Calculated properties

fourth transition state in the aqueous cleavage of the Si-N bond of Si(NH2)2(OH)-NHSiH3 (a cluster model of silicon nitride) by water (helped by H3PO4), 3 further explicit waters, etchant at 1 mol/L, associative path; at this point: H transfer
functional: ωB97M-V/SMD//B3LYP-D4
WBI(Si–N_leaving): 0.63
q_IAO(central Si): 1.75 e
IAO partial charge of the leaving nitrogen atom: -1.15 e

second intermediate in the aqueous cleavage of the Si-N bond of Si(NHSiH3)2(NH2)-NH2 (a cluster model of silicon nitride) by water (helped by H2PO4⁻), 3 further explicit waters, etchant at 1 mol/L, associative path; at this point: adduct
functional: ωB97M-V/SMD//B3LYP-D4
WBI(Si–N_leaving): 0.46
q_IAO(central Si): 1.73 e
IAO partial charge of the leaving nitrogen atom: -0.77 e
Wiberg bond index of the newly formed Si–O bond: 0.66

second transition state for Si–N bond breaking in aqueous SiCN etching by H2O with the aid of H3PO4 (cluster model Si(NH2)3-NHCH3), 3 further explicit waters, etchant at 1 mol/L, associative path; at this point: 2 H transfers
functional: ωB97M-V/SMD//B3LYP-D4
WBI(Si–N_leaving): 0.44
q_IAO(central Si): 1.72 e
IAO partial charge of the leaving nitrogen atom: -0.62 e

second intermediate formed during Si–N scission of the Si3N4 model cluster Si(NH2)(OH)2-N(SiH3)2 by OH⁻ in water, 3 further explicit waters, etchant at 1 mol/L, associative path; at this point: adduct
functional: ωB97M-V/SMD//B3LYP-D4
WBI(Si–N_leaving): 0.62
q_IAO(central Si): 1.81 e
IAO partial charge of the leaving nitrogen atom: -1.35 e

the first transition state in the aqueous cleavage of the Si-N bond of Si(NHSiH3)2F-NHSiH3 (a cluster model of silicon nitride) by water (helped by NH4⁺), 3 further explicit waters, etchant at 1 mol/L, associative path; at this point: Si-O forms
functional: ωB97M-V/SMD//B3LYP-D4
WBI(Si–N_leaving): 0.78
q_IAO(central Si): 1.82 e
IAO partial charge of the leaving nitrogen atom: -1.18 e
Si-O Wiberg bond order (forming bond): 0.12

second transition state in the aqueous cleavage of the Si-N bond of Si(NHSiH3)3-NH2 (a cluster model of silicon nitride) by water (helped by ethylenediamine), 3 further explicit waters, etchant at 1 mol/L, associative path; at this point: H transfer
functional: ωB97M-V/SMD//B3LYP-D4
WBI(Si–N_leaving): 0.51
q_IAO(central Si): 1.69 e
IAO partial charge of the leaving nitrogen atom: -0.88 e

third intermediate in the aqueous cleavage of the Si-N bond of Si(NH2)2-NH in the ring Si(NH2)2NH(SiH2NH)2 (a cluster model of silicon nitride) by acid hydrolysis with H3O⁺, 3 further explicit waters, etchant at 1 mol/L, associative path; at this point: adduct
functional: ωB97M-V/SMD//B3LYP-D4
WBI(Si–N_leaving): 0.71
q_IAO(central Si): 1.75 e
IAO partial charge of the leaving nitrogen atom: -1.18 e
Wiberg bond index of the newly formed Si–O bond: 0.79

intermediate in the aqueous cleavage of the Si-N bond of Si(NH2)2F-NHSiH3 (a cluster model of silicon nitride) by F⁻, no further explicit waters, etchant at 1 mol/L, associative path; at this point: adduct
functional: ωB97M-V/SMD//B3LYP-D4
WBI(Si–N_leaving): 0.69
q_IAO(central Si): 1.82 e
IAO partial charge of the leaving nitrogen atom: -1.20 e

second transition state in the aqueous cleavage of the Si-N bond of SiH(NH2)2-NHSiH3 (a cluster model of hydrogen-rich nitride or polysilazane) by F⁻, 3 further explicit waters, etchant at 1 mol/L, associative path; at this point: H transfer
functional: ωB97M-V/SMD//B3LYP-D4
WBI(Si–N_leaving): 0.47
q_IAO(central Si): 1.54 e
IAO partial charge of the leaving nitrogen atom: -1.05 e

second intermediate for Si-N bond breaking in Si3N4 wet etching by aqueous NH3 (cluster model Si(NHSiH3)2F-NHSiH3), 3 further explicit waters, etchant at 1 mol/L, associative path; at this point: adduct
functional: ωB97M-V/SMD//B3LYP-D4
WBI(Si–N_leaving): 0.41
q_IAO(central Si): 1.78 e
IAO partial charge of the leaving nitrogen atom: -0.94 e
Wiberg bond index of the newly formed Si–O bond: 0.69

TS1 of Si-N scission by HF(aq) (silicon nitride modeled as the cluster Si(NHSiH3)(NH2)2-NH2), 3 further explicit waters, etchant at 1 mol/L, associative path; at this point: Si-F forms
functional: ωB97M-V/SMD//B3LYP-D4
WBI(Si–N_leaving): 0.51
q_IAO(central Si): 1.75 e
IAO partial charge of the leaving nitrogen atom: -0.77 e
Si-F Wiberg bond order (forming bond): 0.14

first intermediate in H3PO4-induced Si–N bond rupture in water for a Si(NH2)3–NHSi(CH3)3 cluster representing SiCN, 3 further explicit waters, etchant at 1 mol/L, associative path; at this point: adduct
functional: ωB97M-V/SMD//B3LYP-D4
WBI(Si–N_leaving): 0.72
q_IAO(central Si): 1.71 e
IAO partial charge of the leaving nitrogen atom: -1.15 e
Wiberg bond index of the newly formed Si–O bond: 0.39

second intermediate in the aqueous cleavage of the Si-N bond of SiH-NH at a corner of the cage Si4(NH)6, whose other corners bear H (a cluster model of silicon nitride) by F⁻, 3 further explicit waters, etchant at 1 mol/L, associative path; at this point: adduct
functional: ωB97M-V/SMD//B3LYP-D4
WBI(Si–N_leaving): 0.35
q_IAO(central Si): 1.53 e
IAO partial charge of the leaving nitrogen atom: -0.98 e
Wiberg bond index of the newly formed Si–F bond: 0.49

third transition state in the aqueous cleavage of the Si-N bond of SiF3-NHSiH3 (a cluster model of silicon nitride) by F⁻, 3 further explicit waters, etchant at 1 mol/L, associative path; at this point: 2 H transfers
functional: ωB97M-V/SMD//B3LYP-D4
WBI(Si–N_leaving): 0.52
q_IAO(central Si): 1.95 e
IAO partial charge of the leaving nitrogen atom: -1.06 e

the third transition state in the aqueous cleavage of the Si-N bond of Si(OH)3-NH2 (a cluster model of silicon nitride) by F⁻, 1 further explicit water, etchant at 1 mol/L, associative path; at this point: H transfer
functional: ωB97M-V/SMD//B3LYP-D4
WBI(Si–N_leaving): 0.39
q_IAO(central Si): 1.88 e
IAO partial charge of the leaving nitrogen atom: -0.78 e

the second transition state in the aqueous cleavage of the Si-N bond of Si(OH)3-N(SiH3)2 (a cluster model of silicon nitride) by NH2OH (by its O), 3 further explicit waters, etchant at 1 mol/L, associative path; at this point: H transfer
functional: ωB97M-V/SMD//B3LYP-D4
WBI(Si–N_leaving): 0.46
q_IAO(central Si): 1.82 e
IAO partial charge of the leaving nitrogen atom: -1.22 e